{"formula": "Pd3CuAgSb", "sg": "Pmma", "case": "2 + 2 superlattice", "xc": "vdW-DF2", "remark": "doubtful: it includes the strain energy of another functional's geometry", "enthalpy of formation [eV/atom]": 0.04}
{"formula": "BaSrAt4", "sg": "P-3m1", "case": "2 + 2 superlattice", "xc": "r2SCAN+rVV10", "remark": "doubtful: it includes the strain energy of another functional's geometry", "enthalpy of formation [eV/atom]": -1.95}
{"formula": "Co2AsTe2", "case": "nanosheet", "xc": "PBEsol+DMFT", "max. long-lived d moment (PM state) [Bohr magnetons]": 0.096, "largest instantaneous d-electron local moment [Bohr magnetons]": 1.347, "quasiparticle mass enhancement": 1.269}
{"formula": "Eu2HFCl2", "sg": "P2_1/m, #11", "case": "superlattice period 2 + 2", "xc": "DFT-r2SCAN", "highest spin moment of any atom [Bohr magnetons]": 6.590}
{"formula": "CoTiB3", "sg": "Cmcm, #63", "xc": "vdW-DF2", "atomic volume [Å³/atom]": 8.6}
{"formula": "ScSbIn2O6", "sg": "R3, #146", "case": "superlattice period 2 + 2", "xc": "OFR2", "enthalpy of formation [eV/atom]": -2.00}
{"formula": "Al2AuKO4", "sg": "P-6m2, #187", "case": "superlattice period 1 + 1", "xc": "HLE17", "remark": "doubtful", "hole conductivity effective mass (directional harmonic mean) [m0]": 2.886}
{"formula": "BaCaCu2AsSb", "sg": "Pmm2", "case": "2 + 2 superlattice", "xc": "PET-OMat-S (machine-learned potential)", "atomic volume [Å³/atom]": 25.1}